* CuBaAs2O7 (space group P2_1/c, #14): DFT-HSE06 computed band gap 4.34 eV
* Cs2Cu2ThTe4 (space group C2/m): DFT-HSE06 computed band gap 1.04 eV